Calculated properties

compound; space group; system; method; result
rocksalt ZnO; -; (001) plane strained biaxially by +0.5%; DFT-LDA; "energy relative to the unstrained cell 0.344 meV/atom; mean in-plane stress, positive in tension 1.206 GPa"
hexagonal Laves phase Os2Zr; -; (0001) in-plane biaxial strain of +2.4%, no out-of-plane cell relaxation; PET-MAD-S 1.6 (machine-learned potential); "energy relative to the unstrained cell 35.25 meV/atom; mean in-plane stress, positive in tension 13.14 GPa"
ordered Hf0.25Ti0.75O2; Cm, no. 8; (001) plane strained biaxially by -1.5%; PET-OMAD-S (machine-learned potential); "energy relative to the unstrained cell 5.435 meV/atom; mean in-plane stress, positive in tension -4.568 GPa"
CaSr2O3; P-3m1, no. 164; (0001) plane strained biaxially by +1.2%; SevenNet-0 (machine-learned potential); "energy relative to the unstrained cell 2.574 meV/atom; mean in-plane stress, positive in tension 2.068 GPa"
GeSn2N4; P21/m; -1% uniaxial strain along [001]; AM05; "energy relative to the unstrained cell 0.455 meV/atom; uniaxial stress, positive in tension -0.936 GPa"
ordered Cd0.25Zn0.75Te; Amm2, no. 38; ε = +2.4% along [001], all other strain components zero; DFT (PBE); "energy relative to the unstrained cell 2.980 meV/atom; uniaxial stress, positive in tension 1.363 GPa"
Rh2O3; R-3c; +0.75% biaxial strain in the (10-10) plane; MACE-MPA-0+D3(BJ) (machine-learned potential); "energy relative to the unstrained cell 1.094 meV/atom; mean in-plane stress, positive in tension 2.179 GPa"
Ti2WHf2C5; R3m, no. 160; +0.75% uniaxial strain parallel to [1-100]; MACE-MPA-0 (machine-learned potential); "energy relative to the unstrained cell 0.814 meV/atom; uniaxial stress, positive in tension 3.099 GPa"